First-principles data

When an O atom (bonded to 1 In and 2 Ga; 3.83 Å from the defect) at interstitial H (charge -1; as a hydroxyl; nearest metals In at 2.5 Å, In at 2.6 Å, In at 2.8 Å, In at 3.0 Å and In at 3.3 Å) in amorphous In-Ga-O with In:Ga = 3:1 is calculated with HSE06 on r2SCAN geometries (remark: such values missed their lab check; a learned potential made the glass; it may ionize in a larger cell; metals trap two of the electrons, and in HSE06 such forms are almost never as stable as charge +1), the C_Q (e²qQ/h) of ¹⁷O is 5.35 MHz.
We ran r²SCAN on tetragonal (P42/nmc) ZrO2 with Zn on 3.12% of the cation sites and W on 3.12% of the cation sites (stress-free, one quasi-random Zr30ZnWO64 cell) (remark: the same calculation in r2SCAN+rVV10 missed its lab check) and found that its energy referenced to the polar Pca21 structure is 11.7 meV per formula unit.
We ran transition-state theory on HSE06-D3(BJ)//r2SCAN+rVV10 on the reaction H2S → SH* + H* (dissociative adsorption) on bare InP(110) (1.47 nm² cell) (remark: r2SCAN+rVV10 missed its lab check on barriers) and found that its log k (base 10, s⁻¹) referenced to the adsorbed state, T = 400 °C is 6.6.
When the reaction AlH(CH3)2* → Al(CH3)2* + H* on Al/Sc-terminated Al3Sc(111) precovered with 5.2 I per nm² (1.16 nm² cell) is calculated with harmonic transition-state theory on rev-vdW-DF2 (remark: this method missed its lab check on clean surfaces' barriers; the layer rearranges into a higher form than its reference, and a lower one may exist), the log10 of the backward rate constant in site⁻¹ s⁻¹ at 300 °C and unit coverages is 9.9.
We ran r²SCAN on a free-standing 1.76 nm thick (100) film of Nb3Al (Pm-3n) (13 atomic layers, both faces Al/Nb-terminated) (remark: magnetic here, unlike the bulk, perhaps spuriously; functionals differ widely on its moments) and found that its maximum atomic magnetic moment is 0.14 Bohr magnetons, its minimum local magnetic moment (negative if antiparallel to the largest) is -0.14 Bohr magnetons and its sum of local magnetic moments per 27-atom cell is 0.01 Bohr magnetons.
When the reaction NiCp(NO)* → Ni(Cp)* + NO* on Al/Ni-terminated NiAl(110) precovered with 4.3 C2H5 per nm² (supercell area of 0.94 nm²) is calculated with harmonic transition-state theory on optB88-vdW//rev-vdW-DF2 (remark: the same calculation in rev-vdW-DF2 missed its lab check on clean surfaces' barriers; the layer rearranges into a higher form than its reference, and a lower one may exist; the barrier may be too high, as the path starts above the reactants' lowest state; may be too fast, as any rise to the separated fragments isn't counted), the log10 k_fwd (s⁻¹) at 200 °C is 4.6, the log10 k_fwd (s⁻¹) at 300 °C is 6.1 and the log10 k_fwd (s⁻¹) at 400 °C is 7.2.
We ran DD-PBE0 on HSE06 geometries on an Ag atom occupying an Al lattice site in α-alumina (R-3c) (charge +1, spin 1/2, about C1 symmetry, nucleus: Ag with 6 O at 1.96 to 2.12 Å, part of the defect and with the most spin) and found that its ∫(ρ↑ − ρ↓) dV over the atom's Voronoi cell is 0.342 electrons.
When an adsorbed W monomer on Ti(0001) stretched biaxially by 3% is calculated with PBEsol (remark: functionals disagree on its spin), the nearest-neighbour distance to Ti at the preferred adsorption site is 2.38 Å, the vertical adatom height in the most favourable adsorption site, referenced to the clean surface's outermost atom is 1.50 Å and the magnitude of the Hirshfeld atomic spin population N↑ − N↓ of the adatom at the minimum-energy site is 0.02 Bohr magnetons.